First-principles data

Calculations on NaGa(CN2)2 [Pnma] with PBE0 yield an Eg (PBE0) of 5.52 eV.
Calculations on MgRhBi [I4/mmm] with r2SCAN+rVV10 yield a formation energy of -0.41 eV/atom.
With r2SCAN with the gap of HSE06, with independent particles, we obtain for rhombohedral Be3AlPSe3 [No. 160] a maximum principal index of refraction at λ = 450 nm of 2.63.
With r²SCAN, we obtain for trigonal LiCuMn7Te12 [No. 164] a bulk modulus K of 45 GPa.
With r²SCAN, we obtain for AgAsTeO6 [P-31c] a ρ of 5.82 g/cm³, an energy above the convex hull of competing phases of -27 meV per atom and an atomisation energy per atom of 3.77 eV/atom.
With LDA, we obtain for Y2AsBr2 [R-3m] a shear modulus G of 19 GPa and a modulus of elasticity of 48 GPa.
With r2SCAN0, we obtain for Cs2PbF6 [P-3m1] a total (electronic + ionic) dielectric constant of 6.8.
Calculations on the (113) surface of Fe8Co3Ni [P4/mmm] with r²SCAN yield a vacuum work function of 4.88 eV.
With r²SCAN, we obtain for AcGaN2 [P3121] a formation energy of -1.01 eV/atom.
With perturbation theory (r2SCAN), we obtain for Na2In2Sb7As [P21/m] (temperature: 600, bands: hse06, carriers: electrons, doping: 19) an optical dielectric constant (AMSET input) of 12.7.
With r²SCAN, we obtain for monoclinic Li3BC2 [No. 12] a calculated electronic band gap of 0.00 eV.
Calculations on LiZnVO4 [R-3] with r2SCAN+U yield a formation energy of -2.26 eV/atom.
With r²SCAN, we obtain for tetragonal NbMo4Ge10 [No. 139] a ρ of 8.71 g/cm³, an energy above the convex hull of competing phases of 55 meV per atom, an atomisation energy per atom of 4.63 eV/atom and a density of states at the Fermi level of 0.19 per eV per atom.
With r2SCAN+U, we obtain for orthorhombic TlFeO2 [No. 19] a largest atomic magnetic moment of 3.68 μB, a μ_0M_s of 0.00 T and a FM stabilisation energy against the most favourable competing order of -313 meV per magnetic atom.
With DD-RSH-CAM with spin-orbit coupling, we obtain for HgV2O6 [C2/m] a calculated difference between the lowest direct and fundamental band gaps (E_dir − Eg) in DD-RSH-CAM of 0.14 eV.
With ensemble Monte Carlo (on r2SCAN's valleys corrected by HSE06), we obtain for Ag2BeSiTe4 [I-4] (bands: hse06, direction: fastest, kelvin: 300, field: 100, length: 50) an electron drift mobility in the field direction from Monte Carlo simulation of 370 cm²/(V s).
With HSE06, we obtain for triclinic NaCa3Gd4Ti3Ta4NbO28 [No. 1] a calculated electronic band gap of 4.35 eV.
With r2SCANh, we obtain for Ga4Al2P4S3 [Pmn21] (remark: without LO-TO splitting) a maximum zone-center phonon frequency (no LO-TO splitting) of 560 1/cm.
Calculations on a rhombohedral Mg4O(01-15) slab [No. 166] with r²SCAN yield a surface energy γ of 0.55 J/m².
Calculations on Mg6As3P [P-3m1] (temperature: 900, bands: hse06, carriers: electrons, doping: 19) with strained cells' levels (r2SCAN, without spin-orbit coupling) yield a deformation potential Ξ of the conduction band of 2.3 eV.
Calculations on triclinic NaLaSn2(P2S6)2 [No. 1] with r²SCAN yield a ρ of 3.25 g/cm³, an energy above the convex hull of competing phases of 7 meV per atom and an atomisation energy per atom of 3.80 eV/atom.
With HSE06+D3, we obtain for orthorhombic ZnGa2SiSb4 [No. 17] a calculated electronic band gap of 0.69 eV.
With r²SCAN, we obtain for orthorhombic MgNbB4 [No. 71] a bulk modulus K of 226 GPa.
Calculations on an orthorhombic NaPd3H4(021) slab [No. 55] with r²SCAN yield a vacuum work function of 4.12 eV.